{"compound": "Ru(0001) whose terrace holds 1.0 F atoms per nm²", "system": "etch step *RuF4 + *F → RuF5(g) (the Ru is an adatom, and takes F from the terrace), 1.01 nm² cell", "method": "rev-vdW-DF2//r2SCAN+rVV10", "remark": "not checked against measurements; its electronic state is in doubt", "reaction energy (to the adsorbed product in its lowest form found) [eV]": 0.36}